Within r2SCAN, InBSF4 (space group F-43m) (on the lattice of InBSeF4) is found to have a calculated band-gap energy of 0.0 eV. Within PBEsol, In4PAs3 (space group I212121) is found to have a formation energy per atom of -0.2 eV/atom. Within LDA, Nb$_5$S$_4$ (space group #87) is found to have a density of states N(E) averaged over approximately E$_F$ ± 0.2 eV of 0.545 states/eV per atom. HfWSi$_2$ (space group #47) (at p = 3 GPa) was studied in WC, where its density of states N(E) averaged over approximately E$_F$ ± 0.2 eV equals 0.532 states/eV per atom and its ⟨v$_F$⟩ equals 5.424 10⁵ m/s. Within PBEsol, Au$_3$Ag$_3$Sb$_2$ (space group #25) is found to have a formation energy per atom of 0.1 eV/atom. K$_4$ZnP$_2$ (space group #166) (+4.5% equibiaxial strain in (0001)) was studied in B3LYP, where its calculated band-gap energy equals 1.9 eV. AgAuSe (space group #70) was studied in PBE+D3(BJ), where its volume equals 22 Å3/atom. Within LDA, a 2D sheet of In$_6$Se$_5$S is found to have an average electron effective mass of 0.18 m₀. BaPbZr$_2$O$_6$ (space group #123) was studied in PBE, where its formation energy per atom equals -2.9 eV/atom. Within PBE, CoNiSi$_2$ (space group #25) is found to have a ρ$_{calc}$ of 6.300 g/cm^3, a mean nearest-neighbour (NN) spacing of 2.355 angstrom, a lattice constant a of 2.892 angstrom, a length of lattice vector b of 3.339 angstrom, a cell length c of 4.744 angstrom and an average of the 6 shortest interatomic distances from the Si site of 2.367 angstrom. Within GW (G0W0 from LDA), NaMgAs (space group #129) (at p = 2 GPa) is found to have a calculated band-gap energy of 1.9 eV. Within r²SCAN+rVV10, Sn$_3$SSe$_2$ (space group #164) (in the unit cell of Pb$_3$SSe$_2$) is found to have a density of states N(E) averaged over approximately E$_F$ ± 0.2 eV of 0.344 states/eV per atom.